Calculated properties

Hf2WRu (space group P4/mmm) | r2SCAN | volume: 17.6 Å³/atom
Ni2NbSi2 (space group I4/mmm) | r2SCAN | computed band gap: 0.00 eV
MoTiW2Te8 (space group P-6m2) | HISS (remark: doubtful) | computed band gap: 0.24 eV
ZnMg2O3 (space group Cmc21) | r2SCAN | formation energy: -2.51 eV/atom